Calculated properties

bronze-phase TiO<sub>2</sub>, biaxially strained by +1.5% in the (100) plane, cell otherwise fixed by PBEsol → directional harmonic mean hole mass ⟨1/m<sub>h</sub>*⟩⁻¹ 3.538 m_e, E<sub>strained</sub> − E<sub>unstrained</sub> 6.582 meV atom⁻¹, mean in-plane stress σ<sub>∥</sub> (positive = tensile) 6.127 GPa [expt.: unstrained TiO2 (anatase, I41/amd): hole mass = 0.8 m_e]
InLiH<sub>2</sub>F<sub>2</sub> (space group R3m, No. 160), pressurized to 2 GPa by optB88-vdW → directional harmonic mean hole mass ⟨1/m<sub>h</sub>*⟩⁻¹ 0.831 m_e
ScCu<sub>4</sub>In<sub>3</sub>O<sub>8</sub> (space group C2/m, No. 12) by PBEsol (remark: doubtful) → directional harmonic mean hole mass ⟨1/m<sub>h</sub>*⟩⁻¹ 4.275 m_e
KBe<sub>2</sub>BO<sub>3</sub>F<sub>2</sub> (space group R32, No. 155) by r2SCAN → directional harmonic mean hole mass ⟨1/m<sub>h</sub>*⟩⁻¹ 2.597 m_e
CdZn<sub>3</sub>SSe<sub>3</sub> (space group R3m, No. 160) by r2SCAN → directional harmonic mean hole mass ⟨1/m<sub>h</sub>*⟩⁻¹ 0.320 m_e
hexagonal YAlO<sub>3</sub> (space group P6<sub>3</sub>/mmc, No. 194), -1.6% uniaxial strain parallel to [1-100] by PBEsol → directional harmonic mean hole mass ⟨1/m<sub>h</sub>*⟩⁻¹ 1.173 m_e, E<sub>strained</sub> − E<sub>unstrained</sub> 1.736 meV atom⁻¹, uniaxial normal stress (compression negative) -2.876 GPa
ordered WS<sub>1.5</sub>Se<sub>0.5</sub>, two-dimensional crystal by PW91 → directional harmonic mean hole mass ⟨1/m<sub>h</sub>*⟩⁻¹ 0.432 m_e
Ba<sub>2</sub>H<sub>3</sub>NO<sub>6</sub> (space group P-62m, No. 189) by r2SCAN → directional harmonic mean hole mass ⟨1/m<sub>h</sub>*⟩⁻¹ 1.393 m_e
ordered Hg<sub>0.125</sub>Zn<sub>0.875</sub>Te (space group Pm, No. 6), ε<sub>biax</sub> = +1.5% in the (010) plane by PBEsol → directional harmonic mean hole mass ⟨1/m<sub>h</sub>*⟩⁻¹ 0.157 m_e, E<sub>strained</sub> − E<sub>unstrained</sub> 3.484 meV atom⁻¹, mean in-plane stress σ<sub>∥</sub> (positive = tensile) 1.353 GPa
ordered Mg<sub>0.4</sub>Zn<sub>0.6</sub>O (space group Cm, No. 8), biaxially strained by +2.4% in the (001) plane, cell otherwise fixed by r2SCAN (remark: doubtful) → directional harmonic mean hole mass ⟨1/m<sub>h</sub>*⟩⁻¹ 0.874 m_e
ordered Hf<sub>0.25</sub>Zr<sub>0.75</sub>O<sub>2</sub> (space group Amm2, No. 38) by PBEsol (remark: doubtful) → directional harmonic mean hole mass ⟨1/m<sub>h</sub>*⟩⁻¹ 1.543 m_e
HgIn2Se4 (space group I-4), -1.5% biaxial strain in the (001) plane by PBE → directional harmonic mean hole mass ⟨1/m<sub>h</sub>*⟩⁻¹ 0.196 m_e, E<sub>strained</sub> − E<sub>unstrained</sub> 1.434 meV atom⁻¹, mean in-plane stress σ<sub>∥</sub> (positive = tensile) -0.501 GPa